Computed values

| formula | method | remark | E_bind (neutral defects, energy cost of separating the pair) [eV] |
|---|---|---|---|
| W on Mo's site beside O on S's site in free-standing monolayer 2H-MoS2 | rev-vdW-DF2 | not checked against measurements | 0.06 |
| F on Se's site beside a vacancy of Se across the layer in free-standing monolayer 2H-WSe2 | HSE | not checked against measurements | 0.28 |